Simulation summary

| Compound | Case | Method | Remark | Stable charge state across the a-In3GaZn2O8 band gap [e] |
|---|---|---|---|---|
| O vacancy with added H near the amorphous HfO2/amorphous In3GaZn2O8 interface | at a depth of 6.4 Å in amorphous In3GaZn2O8 from interface 1 | HSE06 | one site in one model; shallow levels aren't counted; the passivant doesn't stay bonded at the defect; a nearby site is lower; a lower state of another sort isn't counted | 3 |